Simulation summary

PBEsol predicts that the (001) BiGaRu<sub>2</sub> surface (P2<sub>1</sub>, monoclinic) (10.1 Å film) has a workfunction of 4.29 eV. PBE predicts that O<sub>2</sub>PbSn (R3m, rhombohedral) has a lattice constant a of 3.816 Å, a cell parameter along the c axis of 18.20 Å, a density of 7.771 g/cm^3, an average nearest-neighbor distance ⟨d<sub>NN</sub>⟩ of 2.233 Å and a min. internuclear distance of 2.139 Å. PBEsol+SOC gives InTe<sub>5</sub>Tl (I-4, tetragonal) (remark: doubtful: it includes the strain energy of another functional's geometry) a formation energy of -0.10 eV atom⁻¹. PBEsol gives a neutral germanium vacancy defect (site 2 of 6) in Ge<sub>2</sub>SiSn (P3m1, trigonal) (36-atom cell) (remark: doubtful) a net spin magnetisation per cell of 0.436 Bohr magnetons and a maximum spin magnetic moment on a single atom of 0.035 Bohr magnetons. HSE06 predicts that a (100) film of KMgBi (about 7 Å thick (on the ordered crystal's own axes), with Tl for the outermost K) has an EA of 4.04 eV. PBEsol predicts that Pr (P6<sub>3</sub>/mmc, hexagonal) (remark: doubtful) has a lattice constant a of 3.114 Å, an average nearest-neighbor distance ⟨d<sub>NN</sub>⟩ of 3.114 Å and a min. internuclear distance of 3.114 Å. PBEsol predicts that the (11-20) K<sub>4</sub>NiPt surface (R-3m, rhombohedral) (8.0 Å film) (remark: doubtful: the smearing may have much effect on the result) has a net magnetization of 0.02 μB/atom. r²SCAN predicts that substitutional tin on the gallium site in GaIn<sub>3</sub>P<sub>3</sub>Sb (R3m, rhombohedral) (1 in 4) has a substitutional energy of 1.24 eV. PBEsol predicts that the (11-20) WC-type MoP surface (9.6 Å film) (remark: doubtful: it includes the strain energy of another functional's geometry) has a γ<sub>surf</sub> of 2.75 J/m². PET-OMat-S+D3(BJ) (machine-learned potential) gives neutral selenium on the tellurium site in Ga<sub>4</sub>SSe<sub>2</sub>Te (P3m1, trigonal) (32-atom cell, from the pure elements) a formation energy E<sub>f</sub> of -0.73 eV. PBE gives the (11-20) NiSe<sub>2</sub>Zn surface (R-3m, rhombohedral) (3.6 Å film) a workfunction of 4.91 eV. PBEsol gives substitutional carbon on the nitrogen site in Ge<sub>3</sub>N<sub>4</sub> (I-43d, cubic) (1 in 16) a net spin magnetisation per cell of 1 Bohr magnetons and a maximum spin magnetic moment on a single atom of 0.233 Bohr magnetons. vdW-DF-C09 gives substitutional iodine on the sulfur site (next to 6 Mg) in Cd<sub>4</sub>Mg<sub>2</sub>S<sub>3</sub>Se<sub>3</sub> (P-3m1, trigonal) (1 in 9) an electronic density of states near the Fermi level (within about 0.4 eV) of 0.054 states/eV per atom. rev-vdW-DF2 predicts that a 2D sheet of Te<sub>4</sub>TiZr (P2/m, monoclinic) (1 layer) has a workfunction of 5.06 eV. revPBE gives substitutional germanium on the silicon site (site 1 of 4) in NbSi<sub>4</sub>Ti<sub>2</sub>Zr (Pm, monoclinic) (25% Ge) an electronic density of states near the Fermi level (within about 0.4 eV) of 0.440 states/eV per atom. PBE+D3 gives the (11-20) As<sub>3</sub>Ga<sub>5</sub>P<sub>2</sub> surface (R3m, rhombohedral) (6.0 Å film) (remark: doubtful: it includes the strain energy of another functional's geometry) a γ<sub>surf</sub> of 0.88 J/m². EAM (force field) predicts that AlNi (P4/mmm, tetragonal) (remark: doubtful: the cell and its end members may not have kept one structure) has a mixing enthalpy (reference states: Ni and Al, both in space group Fm-3m) of -605.9 meV per atom. HSE06 gives the (110) AsMg<sub>2</sub>Na<sub>2</sub>Sb surface (Pmma, orthorhombic) (6.7 Å film) an EA of 3.43 eV. PBE+D3(BJ) predicts that a 2D sheet of Se<sub>6</sub>Sn<sub>2</sub>Zr (C2/m, monoclinic) (2 layers) has a cleavage energy E<sub>cl</sub> of 0.39 J/m². LDA predicts that the (100) HInO<sub>2</sub> surface (Pmn2<sub>1</sub>, orthorhombic) (8.1 Å film) has a slab thickness between the outermost nuclei of 6.720 Å. PBE gives MoRu<sub>6</sub>W (P-6m2, hexagonal) a lattice constant a of 5.496 Å and a cell parameter along the c axis of 4.359 Å. PBE predicts that the (100) eta2-AlCu surface (C2/m, monoclinic) (15.9 Å film) has an average nearest-neighbor distance ⟨d<sub>NN</sub>⟩ of 2.467 Å, a slab thickness between the outermost nuclei of 14.55 Å and a min. internuclear distance of 2.360 Å. LAK predicts that substitutional tin on the silicon site in AsNiSi (F-43m, cubic) (1 in 8) has an electronic density of states near the Fermi level (within about 0.4 eV) of 0.502 states/eV per atom. PBEsol predicts that the (001) cubic CTi<sub>2</sub> surface (8.6 Å film) has an electronic density of states near the Fermi level (within about 0.2 eV) of 0.625 states/eV per atom.